Computed values

TaRu3Co2Al4 (Amm2, #38) by PBEsol+DMFT -> largest local d moment surviving at long times in the paramagnet 0.165 μ_B, highest instantaneous on-site magnetic moment of the d electrons 1.428 μ_B, effective mass enhancement 1.277
Y2CoNiB2N2 (P-4m2, #115) by PBEsol+DMFT -> largest local d moment surviving at long times in the paramagnet 0.117 μ_B, highest instantaneous on-site magnetic moment of the d electrons 1.425 μ_B
LaCo4B (P6/mmm, #191) by PBEsol+DMFT -> largest local d moment surviving at long times in the paramagnet 1.129 μ_B, highest instantaneous on-site magnetic moment of the d electrons 1.695 μ_B
CoNi5 (P-6m2, #187) by PBEsol+DMFT -> largest local d moment surviving at long times in the paramagnet 0.955 μ_B, highest instantaneous on-site magnetic moment of the d electrons 1.661 μ_B, effective mass enhancement 2.265
FeNi5P (P4/mmm, #123) by PBEsol+DMFT -> largest local d moment surviving at long times in the paramagnet 2.713 μ_B, highest instantaneous on-site magnetic moment of the d electrons 2.877 μ_B
Rb2PdF5 (P4/mmm), neutral F interstitial, 32-atom cell by PBEsol+DMFT -> largest local d moment surviving at long times in the paramagnet 0.365 μ_B, highest instantaneous on-site magnetic moment of the d electrons 1.123 μ_B
TiPd(110) surface (P4/mmm, #123), 9.9 Å thick by PBEsol+DMFT -> largest local d moment surviving at long times in the paramagnet 0.717 μ_B, highest instantaneous on-site magnetic moment of the d electrons 1.786 μ_B, effective mass enhancement 1.516
vanadyl molybdate (P4/n, #85), Ta-for-Mo substitution (Ta_Mo), substitution level 1/4 by PBEsol+DMFT -> largest local d moment surviving at long times in the paramagnet 0.510 μ_B, highest instantaneous on-site magnetic moment of the d electrons 1.549 μ_B